Calculations on a 2D sheet of AlPd<sub>5</sub>I<sub>2</sub> (+1.5% in-plane uniaxial strain perpendicular to the shortest lattice vector, other dimensions fixed) with GGA-PBEsol yield a density of states within about 0.2 eV of the Fermi energy of 0.333 states/eV per atom, a ΔE vs. the undeformed cell of 1.085 meV per atom and a 2D uniaxial stress σ (positive in tension) of 1.163 N/m.
With GGA-PBEsol, we obtain for Fe<sub>2</sub>VTi [P4/mmm] (uniaxially strained by +1.2% along [001]) a density of states within about 0.2 eV of the Fermi energy of 0.923 states/eV per atom, an avg. Fermi velocity v<sub>F</sub> of 2.528 10⁵ m/s, a spin polarization near the Fermi level of 57.55 %, a maximum spin magnetic moment on a single atom of 0.519 μ_B, a ΔE vs. the undeformed cell of 1.041 meV per atom and a uniaxial stress (tension positive) of 2.429 GPa.